PBEsol gives Al5As7GaIn in R3m a transverse speed of sound in a polycrystal of 2.970 km/s and an elastic Debye temperature of 343.4 K.
CHGNet 0.3.0 (machine-learned potential) predicts that Np in P4/nmm (biaxial ε_∥ = +1%, (001) plane) (remark: doubtful: it relaxed to a cell whose proportions differ from the given one's by over 8%; without LO-TO splitting) has a top optical phonon of 131 cm-1.
r2SCAN+SOC predicts that AuCuSn in I4/mmm (biaxial ε_∥ = +2%, (001) plane) has a volume of 18.3 Å³/atom.
PBEsol gives wurtzite BrLi (P = 4.5 GPa) a calculated smallest direct gap of 5.192 eV. In the lab, BrLi (rock salt, Fm-3m) at ambient pressure shows a band gap of 7.6 eV (mostly low-temperature values).
PET-OMat-S (machine-learned potential) predicts that Ge2Pd2Y in P4/nmm has a bulk modulus of 110 GPa.
r2SCAN+SOC gives GeMg3Sc2 in Pm (lattice fixed to that of Sc2Pb3Ge) a calculated band gap of 0.00 eV.
r2SCAN gives AlNbO4 in Cmcm a bulk modulus of 106 GPa.
r2SCAN+rVV10 predicts that GePdSe4 in P2/m ((100) in-plane biaxial strain of +3%, no out-of-plane cell relaxation) has a density of states within about 0.2 eV of the Fermi level of 0.146 states/eV per atom.
LDA predicts that NbReSTe3 in P3m1 (remark: doubtful: it includes the strain energy of another functional's geometry) has an energy of formation of -0.20 eV/atom.
HSE06 gives F6RbRhSr in F-43m a volume of 15.1 Å³/atom.
MACE-MPA-0 (machine-learned potential) gives CoIrPd2Sc4 in R-3m a volume of 17.0 Å³/atom.
HSE06 predicts that La2LuO9Sc3 in P3m1 has a density of 6.177 g/cm³, a mean distance to the nearest neighbour of 2.215 Å, a lattice constant a of 3.623 Å, a lattice constant c of 17.30 Å and a mean distance from the Sc site to its first shell of neighbours of 2.251 Å.